Simulation summary

We ran r2SCAN on a (10-10)-oriented surface of BaGa(BO3)F2 in P63/m and found that its surface energy is 0.9 J/m².
We ran r2SCAN on the (331) surface of Cr4Al13Si4 in F-43m and found that its surface energy is 1.5 J/m².
We ran r2SCAN on a (1 1 0)-oriented surface of TmFeAl in Amm2 and found that its surface energy is 1.5 J/m².
When a (1 0 -1)-oriented surface of Cd2GaBi5 in Cm is calculated with r2SCAN+rVV10 (remark: perhaps lowered by a distortion), the surface energy is 0.5 J/m².
When a (10-11)-oriented surface of ordered Sn0.25Ge0.75Te in R3m is calculated with r2SCAN+rVV10, the surface energy is 0.3 J/m².
We ran r2SCAN on a (1 0 -1)-oriented surface of Na2CrF4 in P21/c and found that its surface energy is 0.3 J/m².
When the (010) surface of ZrCuCd in Cmcm is calculated with r2SCAN, the surface energy is 1.2 J/m².
When a (1 0 3)-oriented surface of Nb4WSi3 in I4/mcm is calculated with r2SCAN, the surface energy is 2.6 J/m².
We ran r2SCAN on a (1 1 0)-oriented surface of In4TiO8 in C2/m and found that its surface energy is 1.0 J/m².
We ran r2SCAN on the (100) surface of HfSi26C27 in F-43m (remark: may be polar) and found that its surface energy is 3.5 J/m².
We ran r2SCAN on the (10-1) surface of Mg3Au6Zn in P21/m and found that its surface energy is 0.9 J/m².
We ran r2SCAN on a (1 3 0)-oriented surface of SrLuCuS3 in Cmcm and found that its surface energy is 0.6 J/m².
We ran r2SCAN on the (0001) surface of Fe3GaAl in R-3m and found that its surface energy is 1.6 J/m².
When a (1 1 2)-oriented surface of ScPd5Sb in P4/mmm is calculated with r2SCAN, the surface energy is 1.3 J/m².
We ran r2SCAN on the (111) surface of Bi2WO6 in Aea2 and found that its surface energy is 0.7 J/m².
When a (1 0 4)-oriented surface of Nb5W3 in P4/mmm is calculated with r2SCAN, the surface energy is 2.7 J/m².
We ran r2SCAN on a (2 1 1)-oriented surface of Nb3Zn3N in Fd-3m and found that its surface energy is 2.2 J/m².
We ran r2SCAN on a (3 1 1)-oriented surface of CoPd6Cu in Fm-3m and found that its surface energy is 1.7 J/m².
We ran r2SCAN on a (1 1 1)-oriented surface of ordered Hf0.5Zr0.5Os in Fm-3m and found that its surface energy is 3.0 J/m².
When the (001) surface of Sc7In3N2 in I4/mmm is calculated with r2SCAN, the surface energy is 0.7 J/m².
When a (11-21)-oriented surface of beta-ditantalum nitride is calculated with r2SCAN+rVV10, the surface energy is 2.8 J/m².
When the (1-30) surface of Ni16GeP5 in P-1 (no spin) is calculated with r2SCAN, the surface energy is 1.8 J/m².
We ran r2SCAN on a (11-21)-oriented surface of LaPd5 in P6/mmm and found that its surface energy is 1.4 J/m².
When a (1 1 0)-oriented surface of Ti15TcS32 in Cm is calculated with r2SCAN, the surface energy is 0.5 J/m².